Q: What does WC give for a V<sub>Sn</sub><sup>0</sup> center in K<sub>2</sub>H<sub>6</sub>SnO<sub>6</sub> [R-3] (60-atom cell)?
A: The computed widest gap near the Fermi level is 2.338 eV and the computed gap between filled and empty levels is 2.338 eV.

Q: What does HSE06 give for a Xe<sub>i</sub><sup>0</sup> center in FeMgCs<sub>2</sub>C<sub>6</sub>N<sub>6</sub> [Fm-3m] (32-atom cell)?
A: The computed widest gap near the Fermi level is 5.241 eV and the computed gap between filled and empty levels is 5.241 eV.